First-principles data

AgSbS16F6 (space group C2/c) by r2SCAN+D3(BJ)-ATM (remark: doubtful) => average electron effective mass 2.27 m_0